Computed values

Na2ClF (P4/mmm) | DFT (r2SCAN) (remark: doubtful: it includes the strain energy of another functional's geometry) | energy of mixing from NaCl and NaF in the Fm-3m structure 148.3 meV/atom